First-principles data

Formula & Space group & Method & Result & measured \\
\hline
Al$_4$Ga$_3$BN$_8$ & P3m1, #156 & DFT-r2SCAN & lattice parameter along the a axis 3.080 Å; unit-cell parameter c 19.99 Å; mass density 4.449 g/cm3; ⟨d$_{NN}$⟩ 1.841 Å & - \\
WO$_3$ (tungsten trioxide) & Pbcn, #60 & DFT-HSE06 & lattice parameter along the a axis 7.503 Å; lattice parameter b 7.741 Å; unit-cell parameter c 7.596 Å; mass density 6.980 g/cm3; ⟨d$_{NN}$⟩ 1.774 Å; minimum distance from W to its nearest neighbors 1.756 Å & density = 7160 kg/m³ (orthorhombic, 298 K) \\